DFT results

| compound | symmetry | system | functional | remark | substitution energy [eV] |
|---|---|---|---|---|---|
| WTiC₂ | #157 | Nb dopant on a Ti site (3-fold site), sublattice concentration 1/9 | BEEF-vdW | doubtful: it includes the strain energy of another functional's geometry | -0.09 |